{"formula": "bare Ge(100) slab with p(2×2) dimer buckling", "case": "surface Ge atom (bonded to H and 3 Ge; 0.5 Å below the adsorbate-free surface's top heavy atom) beside the adsorbed product of the step H2O → OH* + H* (H2O dissociates at a bond to H), surface coverage 0.78 nm⁻²", "xc": "r²SCAN+rVV10", "remark": "the product may have lower forms", "interatomic distance between bonded Ge and H atoms [Å]": 1.54, "lower end of the Ge–Ge bond-length range [Å]": 2.46, "largest bond length d(Ge–Ge) [Å]": 2.51}